First-principles data

GaF3(01-12) at its fivefold site, ligand transfer F* + SiCl4 → Cl* + SiFCl3, which hands Cl to a top Ga atom (originally bonded to 5 F), 2.01 nm² cell
functional: RPBE//r2SCAN+rVV10
remark: not checked against measurements
energy of the most strongly bound state found (relative to the separated reactants): -0.48 eV
reaction energy (from the most strongly bound state found to the separated products): -0.11 eV

YF3(010) surface, ligand transfer F* + BCl3 → Cl* + BFCl2, which hands Cl to a top Y atom (originally bonded to 8 F), 1.66 nm² supercell
functional: RPBE//r2SCAN+rVV10
remark: not checked against measurements
energy of the most strongly bound state found (relative to the separated reactants): -0.09 eV
reaction energy (from the most strongly bound state found to the separated products): -0.15 eV

α-AlF3(11-20), ligand transfer F* + Sn(acac)2 → acac* + SnF(acac), which hands acac to a top Al atom (originally bonded to 5 F), 1.39 nm² supercell
functional: HSE06-D3(BJ)//r2SCAN+rVV10
remark: not checked against measurements
energy of the most strongly bound state found (relative to the separated reactants): -3.94 eV
reaction energy (from the most strongly bound state found to the separated products): 2.20 eV

fluorinated α-Al2O3(0001), θ(F) = 10.2 nm⁻², ligand transfer F* + SiHCl(CH3)2 → H* + SiFCl(CH3)2, which hands H to a top Al atom (originally bonded to 2 O and 2 F), 1.37 nm² supercell
functional: RPBE//r2SCAN+rVV10
remark: not checked against measurements; the starting site has a lower form
energy of the most strongly bound state found (relative to the separated reactants): 0.34 eV
reaction energy (from the most strongly bound state found to the separated products): -0.07 eV